crystal, symmetry, case, theory, result, measured
AgCu2AsS4, I-42m, -, DFT (r2SCAN), bulk modulus 74 GPa, -
In₂NiY, "Cmcm, orthorhombic", -, DFT (r2SCAN), energy of formation -0.54 eV per atom, -
Li₂N₈H₂₄Te₂, "P1̄, triclinic", -, r²SCAN+rVV10, energy of formation -0.45 eV per atom, -
Cu₃SbTe₄, "I4̄2m, tetragonal", (110) surface plane, DFT (r2SCAN), surface energy 0.30 J/m², -
Al₆Ca₄O₁₂S, "I4̄3m, cubic", -, DFT (r2SCAN), net moment 0.00 μB per atom, -
ilmenite-type MnMgO₃, -, -, r²SCAN+U, density 4.37 g/cm³; energy above competing phases -5 meV/atom, -
HP-Bi₂O₃, -, -, r²SCAN+rVV10, energy of formation -1.32 eV per atom, Bi2O3 (P21/c): formation enthalpy = -577 kJ/mol (298 K)
Sn₃Ti₂O₁₀, "P4̄2₁m, tetragonal", (100) surface plane, DFT (r2SCAN), surface energy 1.21 J/m², -